Compound & Symmetry & Case & measured & Functional & Remark & Result \\
\hline
Cd5S4Se & I4/m & uniaxially strained by +2% along [001] & - & HSE03 & - & strong-absorption onset (α = 10 μm⁻¹) 2.971 eV; R at 589 nm 26.09 %; refractive index at a wavelength of 589 nm 3.088; optical constant k at λ = 589 nm 0.008; refractive index at a wavelength of 193 nm 1.604; optical constant k at λ = 193 nm 1.965 \\
Pd6MnNiS8 & P2/m & - & - & GGA-PBEsol & - & mean atomic volume 17 A^3/atom \\
CoPd5 & Cmmm & at a pressure of 7.5 GPa & - & r2SCAN-L & - & near-Fermi-level density of states (DOS, window half-width ≈ 0.2 eV) 1.202 states/eV per atom; spin polarisation near the Fermi level -53.61 %; largest local spin magnetic moment μ_spin 2.137 μB \\
ramsdellite titanium dioxide & - & uniaxially strained by +1.2% along [001] & unstrained TiO2 (anatase, I41/amd): smallest direct gap = 3.5 eV & SCAN0 & - & calculated minimum direct band gap 5.328 eV \\
BaSnZrTiO6 & P4mm & under biaxial strain of -2.25% in the (001) plane & - & r²SCAN & - & unit-cell edge length a 3.892 Å; c-axis length 9.235 Å; ρ_calc 5.830 g/cm³; average distance from each atom to its closest neighbor 2.064 Å; shortest Ti nearest-neighbour distance 1.769 Å; distance from Ti to its farthest first-shell neighbor 2.263 Å \\
NiCuIn & Imma & at a pressure of 4.5 GPa & - & HSE03 & - & near-Fermi-level density of states (DOS, window half-width ≈ 0.2 eV) 0.377 states/eV per atom \\
PdNiCuSn & Pmmm & - & - & DFT-LDA & - & mean atomic volume 14 A^3/atom \\
NaLiLuSbS4 & P2/m & - & - & PET-OMAD-S (machine-learned potential) & without LO-TO splitting & maximum zone-center phonon frequency (no LO-TO splitting) 273 cm-1 \\
Fe3Co3Cu4 & P3m1 & - & - & HSE & - & near-Fermi-level density of states (DOS, window half-width ≈ 0.2 eV) 0.362 states/eV per atom; spin polarisation near the Fermi level -34.68 %; largest local spin magnetic moment μ_spin 3.183 μB \\
Ba2ZnO3 & Immm & uniaxially strained by -1% along [100] & - & GLLB-SC & doubtful & directional harmonic mean hole mass ⟨1/mh*⟩⁻¹ 1.743 m_0 \\
La4SnSbTe2 & P2/m & on the lattice of La4SnAsTe2 & - & r²SCAN & - & average distance from each atom to its closest neighbor 3.205 Å; mean distance between the antimony site and the 6 closest atoms 3.198 Å \\
Ni2CuAl4 & I4/mmm & - & - & GGA-PBEsol & doubtful & shear modulus (VRH average) 58.78 GPa; Hill-averaged Young's modulus 150.6 GPa; elastic stiffness constant C11 188.0 GPa; elastic stiffness constant C12 66.68 GPa; elastic stiffness constant C33 185.6 GPa; ν_VRH 0.281 \\